Calculated properties

With SevenNet-l3i5 (machine-learned potential), we obtain for TaNb<sub>2</sub> [C2/m] a cell volume per atom of 18.3 Å3/atom.

Calculations on In<sub>5</sub>NP<sub>4</sub> [Imm2] with B3LYP yield a theoretical electronic band gap of 0.66 eV.

With rVV10, we obtain for Cd2Al2Se5 [P-3m1] a lowest optical-branch frequency at the BZ center (negative for an imaginary mode) of 33.16 1/cm.

With SevenNet-0 (machine-learned potential), we obtain for AgLi<sub>3</sub>I<sub>4</sub> [I-42m] a lowest optical-branch frequency at the BZ center (negative for an imaginary mode) of 33.82 1/cm.

Calculations on La2SbTe [P4/mmm] with DFT (LDA) yield a D(E) averaged from about 0.2 eV below to about 0.2 eV above E<sub>F</sub> of 0.380 states/eV per atom and a mean magnitude of the group velocity on the Fermi surface of 7.214 10⁵ m/s.

With DFT-r2SCAN, we obtain for Ga3BP4 [Cm] a cell volume per atom of 17.9 Å3/atom.

Calculations on LiCd2AlO4 [I-42m] (on the lattice of LiZn2AlO4) with DFT-HSE06 yield a theoretical electronic band gap of 3.10 eV.

With DFT-r2SCAN, we obtain for SrMg2Sb2 [P-3m1] a theoretical electronic band gap of 1.33 eV.

With AM05, we obtain for ordered Mg<sub>0.5</sub>Hg<sub>0.5</sub>O [C2/c] an electron band mass of 0.43 m_e.

With DFT-r2SCAN, we obtain for TlSe-type In<sub>0.5</sub>Ga<sub>0.5</sub>Te (pressurized to 1 GPa) a theoretical electronic band gap of 0.00 eV.

With DFT-HSE06, we obtain for Pd<sub>2</sub>ZrCeSb<sub>2</sub> [C2/m] a net magnetization of 0.01 μB per atom.

Calculations on CaAg2SiSe4 [I222] with DFT-r2SCAN yield a theoretical electronic band gap of 0.49 eV.

Calculations on Hf<sub>2</sub>PS<sub>2</sub> [R-3m] with HISS+SOC yield a D(E) averaged from about 0.2 eV below to about 0.2 eV above E<sub>F</sub> of 0.251 states/eV per atom.

With PET-MAD-S 1.6 (machine-learned potential), we obtain for ordered Zn<sub>0.6</sub>Cd<sub>0.4</sub>S<sub>0.4</sub>Te<sub>0.6</sub> [Cm] a Hill shear modulus of 21.32 GPa, a Young's modulus (Voigt–Reuss–Hill average) of 56.04 GPa, a maximum zone-centre vibrational frequency of the computational cell of 293.9 1/cm, an E<sub>mix</sub> (ref. Cd<sub>5</sub>S<sub>2</sub>Te<sub>3</sub> and Zn<sub>5</sub>S<sub>2</sub>Te<sub>3</sub>, both Imm2) of 3.714 meV per atom, a Voigt-Reuss-Hill Poisson ratio ν<sub>VRH</sub> of 0.314 and a polycrystalline longitudinal sound velocity of 3.841 km/s.

Calculations on GeSnS3Te [P3m1] (-0.5% biaxial strain in the (0001) plane) with r2SCAN+D3(BJ) yield a D(E) averaged from about 0.2 eV below to about 0.2 eV above E<sub>F</sub> of 0.278 states/eV per atom, an E<sub>strain</sub> of 0.507 meV per atom and an average in-plane stress (tensile positive) of -0.717 GPa.

Calculations on RbCsN<sub>3</sub>I [P42<sub>1</sub>2] with DFT-r2SCAN yield an electron band mass of 0.73 m_e.

Calculations on Hf2CN4 [P-3m1] with G0W0+BSE yield an electron–hole binding energy of the lowest direct excitonic state of 0.347 eV and a n at 589 nm including e–h interaction of 2.537.

Calculations on ordered Cs<sub>0.5</sub>Rb<sub>0.5</sub>CuBr<sub>0.5</sub>Cl<sub>1.5</sub> [Cm] with PET-MAD-S 1.6 (machine-learned potential) yield a lowest optical-branch frequency at the BZ center (negative for an imaginary mode) of 32.27 1/cm.

With DFT-PBEsol, we obtain for Fr<sub>2</sub>PI<sub>3</sub>Br<sub>2</sub> [Cm] (remark: doubtful) a direction-averaged hole mass m<sub>h</sub> (harmonic mean) of 1.669 m_e.

Calculations on Co2Sn2Ge [P-3m1] (on the lattice of Co2Al2Ge) with DFT-r2SCAN yield a nearest-neighbor distance averaged over all atoms of 2.402 Å and a mean bond length between the Sn site and its 11 nearest neighbours of 2.642 Å.

With DFT-PBEsol, we obtain for ordered Ba<sub>3</sub>In<sub>2</sub>As<sub>0.5</sub>P<sub>3.5</sub> [P1] (remark: doubtful) an average electronic part of the relative permittivity of 10.25 and a directionally averaged long-wavelength refractive index of 3.201.

Calculations on CrFePt2Pd2Cu2 [C222] with DFT-HSE06 (remark: not the ground state) yield a net magnetization of 1.00 μB per atom.

Calculations on Zn<sub>2</sub>CdBe<sub>2</sub>S<sub>5</sub> [R3m] (pressurized to 16 GPa) with DFT-r2SCAN yield a theoretical lowest direct band-gap energy E<sub>dir</sub> of 2.816 eV.

With MN12-SX, we obtain for Al<sub>2</sub>CaC<sub>2</sub> [P-3m1] a theoretical electronic band gap of 1.72 eV.

Calculations on AuMn<sub>2</sub>Ge [P4/mmm] with DFT-r2SCAN yield an E<sub>form</sub> of -0.15 eV/atom.

With DFT-HSE06, we obtain for NiIrW<sub>2</sub> [P4/mmm] (remark: doubtful: it includes the strain energy of another functional's geometry) an E<sub>form</sub> of -0.01 eV/atom.

With evGW@r2SCAN, we obtain for BaPtWO6 [P312] a theoretical electronic band gap of 3.96 eV.

Calculations on Ca<sub>2</sub>NH [R-3m] with vdW-DF3-opt1 yield an E<sub>form</sub> of -1.01 eV/atom.

With PET-MAD-S 1.6 (machine-learned potential), we obtain for GaIn<sub>5</sub>As<sub>6</sub> [C222] (remark: without LO-TO splitting) a highest optical phonon frequency at Γ of 232 1/cm.

With SCAN, we obtain for TlPS2TeSe [P1] (remark: doubtful: it includes the strain energy of another functional's geometry) an E<sub>form</sub> of -0.15 eV/atom.

Calculations on L12 Co<sub>3</sub>V with DFT-HSE06 yield a theoretical electronic band gap of 0.00 eV.

Calculations on ordered La<sub>3</sub>P<sub>2</sub>Se<sub>0.5</sub>S<sub>0.5</sub> [C2/m] with DFT-PBEsol yield a bulk modulus B<sub>0</sub> of 79 GPa.